{"compound": "Ru3IrO8", "space_group": "P2/m", "system": "+1.5% shear strain between [100] and [001]", "method": "DFT (PBE)", "nearest-neighbor distance averaged over all atoms [angstrom]": 1.957, "smallest first-neighbour distance of iridium [angstrom]": 1.986, "largest Ir–ligand distance in the first coordination shell [angstrom]": 2.000}
{"compound": "ordered Si1.5Ge1.5N4", "space_group": "Pm", "system": "+3% shear strain between [100] and [010]", "method": "DFT (PBE)", "nearest-neighbor distance averaged over all atoms [angstrom]": 1.771, "smallest first-neighbour distance of germanium [angstrom]": 1.823, "largest Ge–ligand distance in the first coordination shell [angstrom]": 1.870}
{"compound": "Ca6MgTl", "space_group": "R-3m", "system": "+3% biaxial strain in the (0001) plane, other dimensions held", "method": "r2SCAN meta-GGA", "nearest-neighbor distance averaged over all atoms [angstrom]": 3.511, "smallest first-neighbour distance of thallium [angstrom]": 3.391, "largest Tl–ligand distance in the first coordination shell [angstrom]": 3.626}
{"compound": "MoGe2C3", "space_group": "P63mc", "system": "on the lattice of MoSi2C3", "method": "DFT (PBEsol)", "nearest-neighbor distance averaged over all atoms [angstrom]": 1.917, "average distance from the Ge site to its 4 nearest neighbors [angstrom]": 1.907}
{"compound": "Cd2Hg2ZnTe5", "space_group": "R3m", "system": "+1.5% biaxial strain in the (0001) plane, other dimensions held", "method": "DFT (PBE)", "nearest-neighbor distance averaged over all atoms [angstrom]": 2.839, "smallest first-neighbour distance of cadmium [angstrom]": 2.881, "largest Cd–ligand distance in the first coordination shell [angstrom]": 2.885}
{"compound": "MoTi2N3", "space_group": "P-3m1", "system": "on the lattice of HfTi2N3", "method": "DFT (PBE)", "nearest-neighbor distance averaged over all atoms [angstrom]": 2.166, "average distance from the Mo site to its 6 nearest neighbors [angstrom]": 2.215}
{"compound": "copper", "measured": "a = 3.615 Å (fcc)", "method": "DFT (PBE)", "nearest-neighbor distance averaged over all atoms [angstrom]": 2.569, "unit-cell parameter a [angstrom]": 3.634, "average distance from the Cu site to its 12 nearest neighbors [angstrom]": 2.569}
{"compound": "Cd2ZnSeTe2", "space_group": "Imm2", "system": "+3% biaxial strain in the (100) plane, other dimensions held", "method": "r2SCAN meta-GGA", "nearest-neighbor distance averaged over all atoms [angstrom]": 2.724, "smallest first-neighbour distance of selenium [angstrom]": 2.577, "largest Se–ligand distance in the first coordination shell [angstrom]": 2.746}
{"compound": "orthorhombic iridium monosilicide", "system": "on the lattice of PtSi", "method": "DFT (PBEsol)", "nearest-neighbor distance averaged over all atoms [angstrom]": 2.412, "average distance from the Ir site to its 10 nearest neighbors [angstrom]": 2.676}
{"compound": "WTiRu2O8", "space_group": "P2/m", "system": "+1.5% uniaxial strain along [001], other dimensions held", "method": "r2SCAN meta-GGA", "nearest-neighbor distance averaged over all atoms [angstrom]": 1.951, "smallest first-neighbour distance of titanium [angstrom]": 1.933, "largest Ti–ligand distance in the first coordination shell [angstrom]": 2.017}
{"compound": "RbKBrI", "space_group": "P4/mmm", "system": "+3.6% biaxial strain in the (001) plane, other dimensions held", "method": "DFT (PBE)", "nearest-neighbor distance averaged over all atoms [angstrom]": 3.605, "smallest first-neighbour distance of bromine [angstrom]": 3.605, "largest Br–ligand distance in the first coordination shell [angstrom]": 3.671}
{"compound": "ScGa2N3", "space_group": "P3m1", "system": "on the lattice of ScIn2N3", "method": "DFT (PBEsol)", "nearest-neighbor distance averaged over all atoms [angstrom]": 2.092, "average distance from the Ga site to its 4 nearest neighbors [angstrom]": 2.118}